First-principles data

monoclinic ZrO2 in P21/c, Ti on Zr's site next to interstitial O, charge -2, atom: O with 3 Zr at 2.07 to 2.20 Å and 5 O at 2.38 to 2.63 Å, part of the defect / r²SCAN ΔSCF (remark: such values missed their lab check) / core-level O 1s binding-energy shift (relative to the mean over O's sites in the perfect crystal): -1.30 eV / initial-state part of the O 1s shift (relative to the mean over O's sites in the perfect crystal): -1.13 eV / final-state (screening) part of the O 1s shift (relative to the mean over O's sites in the perfect crystal): -0.17 eV